We ran r²SCAN+D4 on C2NS2Cl3 in P21/m and found that its mass density is 2.02 g/cm3 and its energy relative to the most stable decomposition products is 189 meV atom⁻¹. When LiTaNb2Se6 in No. 182 is calculated with r²SCAN+rVV10, the mass density is 6.73 g/cm3, the energy relative to the most stable decomposition products is -15 meV atom⁻¹, the E_coh is 5.07 eV atom⁻¹ and the N(EF) is 0.54 per eV per atom. We ran r²SCAN+U on NiTeO4 in I41md and found that its mass density is 6.33 g/cm3 and its energy relative to the most stable decomposition products is 35 meV atom⁻¹. We ran r²SCAN on Li3PaO4 in No. 13 and found that its mass density is 5.87 g/cm3 and its E_coh is 5.66 eV atom⁻¹. When Ba(OH)2 in P21 is calculated with r²SCAN+rVV10, the mass density is 4.73 g/cm3 and the E_coh is 4.48 eV atom⁻¹. When Ba(OH)2 (phase not stated) is measured, the density is 4.5 g/cm³ (powder, relative density). When B2 BaS is calculated with r²SCAN, the mass density is 4.99 g/cm3 and the E_coh is 4.73 eV atom⁻¹. Experimentally, BaS (Fm-3m) has a density of 4200 kg/m³ (298 K) and a cohesive energy of 918 kJ/mol (heats of formation). When Bi3Te3BrCl2 in No. 185 is calculated with r²SCAN+rVV10, the mass density is 6.32 g/cm3, the energy relative to the most stable decomposition products is 2 meV atom⁻¹ and the E_coh is 2.80 eV atom⁻¹. When GdNi in No. 221 is calculated with GGA-PBE, the mass density is 9.03 g/cm3, the energy relative to the most stable decomposition products is 69 meV atom⁻¹, the E_coh is 4.56 eV atom⁻¹ and the N(EF) is 0.78 per eV per atom. In experiments on GdNi (CrB type, Cmcm), the density is 8705 kg/m³ (polycrystal). We ran r²SCAN on PtCdGa in No. 129 and found that its mass density is 10.74 g/cm3, its E_coh is 3.70 eV atom⁻¹ and its N(EF) is 0.364 per eV per atom. We ran r²SCAN on MgVN2 in R-3m and found that its mass density is 4.65 g/cm3, its energy relative to the most stable decomposition products is 34 meV atom⁻¹, its E_coh is 5.17 eV atom⁻¹ and its N(EF) is 0.18 per eV per atom. When LuCoSi in Pnma is calculated with r²SCAN, the mass density is 9.24 g/cm3, the energy relative to the most stable decomposition products is -25 meV atom⁻¹, the E_coh is 5.29 eV atom⁻¹ and the N(EF) is 0.58 per eV per atom. We ran r²SCAN+D4 on Sb2OS2 in No. 59 and found that its mass density is 4.43 g/cm3 and its energy relative to the most stable decomposition products is 97 meV atom⁻¹. Measurements on Sb2OS2 (kermesite, P-1) find a density of 4.68 g/cm³ (specific gravity).